Within r2SCAN on r2SCAN+rVV10 geometries, a vacuum-separated HfO2 (001) slab containing 6 cation planes and constructed from the tetragonal structure (space group P42/nmc) (indexed in a 3.6 × 3.6 × 5.2 Å basis, double-sided replacement of oxygen with NH, 1 per side per 25 Å² cell) (remark: not checked against measurements; it may have no barrier to the lower form; only metastable) is found to have a surface formation energy (mean of both faces, relative to the crystal and free NH3 and H2O at 0 K) of 2.13 J/m2, a relative energy (references: monoclinic P21/c bulk, free NH3 and free H2O, 0 K) of 711.8 meV per cation and an energy of reaction of the bare film with NH3 to release H2O, per O replaced by NH (exothermic if negative) of 1.028 eV.
A Zn atom (with a share of the trapped electrons; neighbours O at 2.00, 2.02 and 2.05 Å; nearest metal Zn at 2.51 Å; 1.75 Å from the defect) at an O vacancy (charge 0; the missing O was bonded to 1 Ga and 3 Zn; nearest metals Zn at 1.7 Å, Zn at 1.8 Å, Ga at 1.8 Å, Zn at 2.6 Å and In at 3.4 Å) in amorphous InGaZnO4 (a-InGaZnO4) was studied in r2SCAN ΔSCF (remark: not checked against measurements; a learned potential made the glass), where its Zn 2p BE shift vs. mean Zn BE of the defect-free film equals 0.18 eV.
Within harmonic transition-state theory on r2SCAN+rVV10//rev-vdW-DF2, splitting of chemisorbed SiCl2F2 into adsorbed SiClF2 and a chlorine adatom on Si-terminated CoSi2(111) (remark: the same calculation in rev-vdW-DF2 missed its lab check on barriers) is found to have a log10 of the forward rate constant in s⁻¹ at 200 °C of 1.7, a log10 of the forward rate constant in s⁻¹ at 300 °C of 3.6, a log10 of the forward rate constant in s⁻¹ at 400 °C of 4.9, a log10 kb (s⁻¹ per site, unit coverages) at 300 °C of -4.5 and a log10 of the fraction of gas-phase collisions with the surface that lead to reaction at 300 °C of -9.9.
Within HSE06 on r2SCAN geometries, the Frank partial of vacancy type in Si [Fd-3m] (Burgers vector 1/3⟨111⟩, line along ⟨110⟩, fault plane (111), lowest core structure found, dipole array with cores 16 Å apart) (remark: this method missed its lab check) is found to have a HOMO position above bulk Ev, both cores considered, bulk bandgap 1.15 eV of 0.08 eV and a lowest unoccupied state above the bulk valence band maximum, over both dislocation cores, for a bulk band gap of 1.15 eV of 0.75 eV.